{"formula": "TaSiC2", "sg": "P-4m2, No. 115", "case": "point defect Nb_Ta, 1 of 8 replaced", "xc": "LAK", "remark": "doubtful: it includes the strain energy of another functional's geometry", "substitution energy E_sub [eV]": 0.36}
{"formula": "VMo4Ir5", "sg": "P4/mmm, No. 123", "case": "(110) face, 7.7 Å thick film", "xc": "r²SCAN", "mean distance to the closest neighbouring atom [Å]": 2.606, "film thickness measured between the outermost atomic centers [Å]": 5.665, "minimum nearest-neighbour distance [Å]": 2.558}